DFT results

crystal & space group & method & modulus of rigidity (G) [GPa] & Young modulus [GPa] \\
\hline
Ba$_3$W$_2$O$_9$ & R$\bar{3}$m & DFT-r2SCAN & 61 & 154 \\
LiSb$_2$Te$_4$ & R$\bar{3}$m & r2SCAN+D4 & 16 & 40 \\
Bi4Si3O12 & I-43d & DFT-r2SCAN & 56 & 130 \\
CuGeAsS & R3m & DFT-r2SCAN & 40 & 101 \\